## Hg$_3$Te$_2$At$_2$ (#24)
r²SCAN+rVV10 results
net spin moment: 0.0 Bohr magnetons per atom

## potassium nickel rhodium fluoride KNiRhF$_6$ (#216)
r²SCAN+U results
ρ$_{calc}$: 4.15 g/cm^3

## Fe-Co-Pd compound Fe$_2$CoPd (#166)
r2SCAN results
net spin moment: 2.1 Bohr magnetons per atom

## lithium beryllium hydride LiBeH$_3$ (#15)
a fit to the RPA's screening (on r²SCAN's bands) results
reciprocal screening length: 1.21 Å⁻¹

## iron scandium aluminum oxide FeSc$_2$AlO$_6$ (#187)
r²SCAN+U results
net spin moment: 0.0 Bohr magnetons per atom

## scandium cobalt silicide Sc$_3$CoSi$_3$ (#12)
r2SCAN results
remark: the magnetic order is undecided
net spin moment: 0.0 Bohr magnetons per atom

## Li$_4$NCl (#166)
r²SCANh results
net spin moment: 0.0 Bohr magnetons per atom

## LiCuGe (P4/nmm)
r2SCAN results
heat of formation: -0.1 eV per atom

## cesium hafnium selenide CsHf$_2$Se$_6$ (#71)
r²SCAN+rVV10 results
net spin moment: 0.0 Bohr magnetons per atom

## cesium silver telluride Cs$_3$AgTe$_2$ (#166)
r²SCAN+rVV10 results
calculated bandgap: 2.0 eV

## lutetium palladium germanide LuPdGe$_2$ (#71)
r2SCAN results
calculated bandgap: 0.0 eV

## Hg2PtF6 (I4/mmm)
HSE06 results
atomic volume: 24 Å³ per atom

## lithium cobalt oxide Li$_5$Co$_4$O$_9$ (#164)
r²SCAN+U results
atomic volume: 8 Å³ per atom

## zircon-type HfSiO$_4$
PBE results
net spin moment: 0.0 Bohr magnetons per atom

## NbFe (Pm-3m), no spin
r2SCAN results
heat of formation: 0.3 eV per atom

## CoPO$_3$F (#186)
r²SCAN+rVV10 results
net spin moment: 0.0 Bohr magnetons per atom

## Mg-Co-Ni compound Mg$_2$CoNi$_3$ (#166)
r2SCAN results
ρ$_{calc}$: 6.03 g/cm^3
ΔE vs. competing phases: 18 meV atom⁻¹
atomisation energy per atom: 3.80 eV per atom
DOS at the Fermi level: 0.74 per eV per atom

## CaFeO3 (Imma)
r²SCAN+U results
ρ$_{calc}$: 4.46 g/cm^3
ΔE vs. competing phases: -14 meV atom⁻¹
DOS at the Fermi level: 0.11 per eV per atom

## cesium sodium iridium fluoride Cs$_2$NaIrF$_6$ (#225)
r2SCAN results
ρ$_{calc}$: 5.90 g/cm^3
ΔE vs. competing phases: -16 meV atom⁻¹
atomisation energy per atom: 4.03 eV per atom

## Ca$_2$CuZn$_2$SbAs$_2$ (#194)
HSE06 results
calculated bandgap: 0.0 eV

## CsMnHP$_3$O$_{10}$ (#5)
a test of r²SCAN+U's magnetic order (no splitting calculated) results
HSE06 mean altermagnetic band splitting: 0.000 eV

## lithium chromium titanium oxide Li$_4$Cr$_2$Ti$_3$O$_{11}$ (#12)
r2SCAN results
heat of formation: -2.8 eV per atom

## cesium bismuth selenide CsBiSe$_2$ (#166)
HSE06 results
calculated smallest direct band-gap energy E$_g$,dir: 2.05 eV

## gold oxide Au$_2$O$_3$ (#43)
r2SCAN results
ρ$_{calc}$: 11.08 g/cm^3
ΔE vs. competing phases: -51 meV atom⁻¹
atomisation energy per atom: 3.22 eV per atom
measured: density = 11.33 g/cm³

## potassium platinum thallium hydride KPtTlH$_6$ (#216), start: HSE06
derived from G0W0 from HSE06 results
ΔE$_g$ (G₀W₀ − HSE06): 1.28 eV

## SmSI (#166)
rev-vdW-DF2 results
remark: 4f levels left out
calculated bandgap: 2.3 eV

## barium vanadium oxide Ba$_2$V$_5$O$_9$ (#123)
PBE results
net spin moment: 0.0 Bohr magnetons per atom

## SCl$_8$ (#1)
HSE06+D3 results
calculated bandgap: 3.3 eV

## Cd$_2$VO$_3$(PO$_4$) (#4)
r²SCAN+U results
bulk modulus B$_0$: 50 GPa

## In2GeTe4 (R-3m)
r²SCAN+rVV10 results
net spin moment: 0.0 Bohr magnetons per atom

## Sc-Ti-Ru compound ScTiRu$_2$ (#225)
r2SCAN results
atomic volume: 15 Å³ per atom

## Sr$_2$C$_3$ON$_4$(CO$_3$) (#1)
HSE06 results
calculated smallest direct band-gap energy E$_g$,dir: 3.78 eV